Simulation summary

gaseous RuI2, name: ruthenium diiodide
functional: PBE0-D3(BJ)//ωB97X-D3(BJ)
remark: not checked against measurements
first vertical ionization energy: 8.84 eV
electron affinity E(optimized neutral) − E(optimized anion): 2.80 eV

an isolated pair of neutral Na and Ga atoms, lowest electronic state found, relative to the separate atoms
functional: scalar-relativistic CCSD(T)
remark: not checked against measurements
two-body interaction energy at 0.45 Å separation: 927.4 eV
two-body interaction energy at 0.5 Å separation: 682.9 eV
two-body interaction energy at 0.6 Å separation: 396.0 eV
two-body interaction energy at 0.7 Å separation: 243.9 eV
two-body interaction energy at 0.8 Å separation: 147.4 eV
two-body interaction energy at 0.9 Å separation: 88.91 eV

gaseous PH2F⁺, doublet, cation of: fluorophosphine
functional: ωB97X-D3(BJ)
mode 1 harmonic frequency (6 modes sorted low to high): 826 1/cm
mode 2 harmonic frequency (6 modes sorted low to high): 863 1/cm
mode 3 harmonic frequency (6 modes sorted low to high): 1024 1/cm
mode 4 harmonic frequency (6 modes sorted low to high): 1054 1/cm
mode 5 harmonic frequency (6 modes sorted low to high): 2460 1/cm
mode 6 harmonic frequency (6 modes sorted low to high): 2523 1/cm

RuCl₂(OH) + Cl⁻ channel of DEA to gaseous RuCl₃(OH)
functional: PBE0-D3(BJ)//ωB97X-D3(BJ)
remark: not checked against measurements; a ground state's spin is unsure
Eth (thermochemical, 0 K): -1.02 eV

ligand dissociation Rh(CH₃NC(CH₃)NCH₂)(CO)₂* → Rh(CO)₂* + CH₃NC(CH₃)NCH₂* on the (111) facet of Rh
functional: rev-vdW-DF2
rhodium-nitrogen distance in the activated complex (bond being broken): 3.46 Å
magnitude of the imaginary vibrational wavenumber at the saddle point, slab kept rigid: 39 1/cm
net adsorbate charge at the transition state from Bader analysis: -0.56 e
ΔZPE‡ (forward): 0.02 eV

AlF₃(a) → AlF₂(a) + F(a) on the Al-terminated (110) face of Al₃Ti
functional: harmonic transition-state theory on optB88-vdW//rev-vdW-DF2
remark: the same calculation in rev-vdW-DF2 missed its lab check on barriers
log10 of the forward rate constant in s⁻¹ at 200 °C: 6.0
log10 of the forward rate constant in s⁻¹ at 300 °C: 7.2
log10 of the forward rate constant in s⁻¹ at 400 °C: 8.1
log10 of the reverse rate coefficient in s⁻¹ per surface site at 300 °C, for unit coverages of the reacting species: 11.4
log10 of the reactive uptake coefficient per gas-surface collision at T = 300 °C: 0.0

W in place of one Al atom 4.3 Å below the Al/Rh-terminated RhAl(110) surface
functional: rev-vdW-DF2
W height above the topmost atoms of the clean surface: -4.25 Å
off-centre displacement of the tungsten atom: 0.06 Å
W–Rh NN distance: 2.54 Å
W–Al NN distance: 3.01 Å
QTAIM charge of W: 0.92 e
maximum host-atom displacement: 0.12 Å

gas-phase dissociative ionization e⁻ + GeHMeCl2 → GeMeCl2⁺ + H + 2 e⁻
functional: CCSD(T)//ωB97X-D3(BJ)
remark: not checked against measurements
Eth (thermochemical, 0 K): 11.13 eV

gas-phase ion-pair formation e⁻ + HfCl2(OMe) → HfCl2⁻ + OCH3⁺ (rearranged) + e⁻
functional: PBE0-D3(BJ)//ωB97X-D3(BJ)
remark: not checked against measurements
Eth (thermochemical, 0 K): 11.27 eV

aqueous cleavage of the B-N bond of B(NH2)(OH)-NHB(NH2)2 (a cluster model of boron nitride) by F⁻, 3 added explicit waters, c(etchant) = 1 mol/L, along the associative path
functional: ωB97M-V/SMD//B3LYP-D4
remark: this method missed its lab check
Eel(product complex) − Eel(separated reactants): -50.3 kJ/mol

single GeSe sheet adopting the SnS crystal structure, uniaxial strain ε = +2% (zigzag), other in-plane axis fixed, optimized from a polar initial guess
functional: r²SCAN
remark: not checked against measurements
2D membrane stress in the armchair (AC) direction (+ tensile, − compressive): 0.34 N/m
2D normal stress along the zigzag axis (tension positive, compression negative): 0.85 N/m

a-InGaZnO₄ at a low density of 5.53 g/cm³, In atom (bonded to 6 O at 2.10 to 2.61 Å), defect-free quenched configuration #5
functional: LAK on r2SCAN geometries
remark: such values missed their lab check, which had only other elements; a learned potential made the glass; the sign means little, as η is near 1
QCC C_Q for In-115: -143 MHz